DFT results

| formula | symmetry | system | theory | V/N [Å³/atom] |
|---|---|---|---|---|
| Ti5CN4 | I4/m | (001) in-plane biaxial strain of -0.8% | PBE | 9.6 |